Simulation summary

According to revPBE+D3, Eu2W3O12 (space group C2/c) (remark: D3 may have made this false) has a local spin moment on Eu of 6.00 Bohr magnetons.